Simulation summary

We ran RPBE + Boltzmann transport on CaNiIn4 (Cmcm) (remark: the same calculation in r2SCAN missed its lab check) and found that its ρ_ph along the a axis at 673 K is 30.0 μΩ cm, its electrical resistivity due to phonon scattering at 673 K, current along b is 52.5 μΩ cm, its ρ_c(673 K), phonon-limited is 42.2 μΩ cm and its phonon-limited electrical resistivity at 673 K, averaged over directions is 39.4 μΩ cm.

When Nb₃B₄ (Immm, No. 71) is calculated with RPBE + Boltzmann transport (remark: the same calculation in r2SCAN missed its lab check), the ρ_ph along the a axis at 673 K is 23.2 μΩ cm, the electrical resistivity due to phonon scattering at 673 K, current along b is 30.1 μΩ cm, the ρ_c(673 K), phonon-limited is 32.8 μΩ cm and the phonon-limited electrical resistivity at 673 K, averaged over directions is 28.1 μΩ cm.